First-principles data

MEAM (force field) predicts that FeCo [No. 65] (-1% uniaxial strain along [001]) has a strain energy Es of 0.796 meV atom⁻¹ and an axial stress under uniaxial loading (tensile positive) of -2.214 GPa.
r²SCAN predicts that wurtzite aluminium nitride [No. 186] (-0.75% biaxial strain in the (0001) plane) has a strain energy Es of 1.821 meV atom⁻¹ and an average in-plane stress (σxx + σyy)/2 (tensile > 0) of -3.784 GPa.